First-principles data

Calculations on CoRh [Cmcm] with RPBE (remark: not the ground state) yield an electronic density of states near the Fermi level (within about 0.2 eV) of 1.161 states/eV per atom, a mean Fermi speed of 2.543 10⁵ m/s, a near-E_F spin polarization of -20.45 % and a largest single-site spin moment (m_max) of 1.951 Bohr magnetons. Calculations on CrZn₃Tl₂Se₄ [P4̄m2] with r2SCAN meta-GGA yield an electronic density of states near the Fermi level (within about 0.2 eV) of 0.316 states/eV per atom, a near-E_F spin polarization of -33.19 % and a largest single-site spin moment (m_max) of 4.048 Bohr magnetons.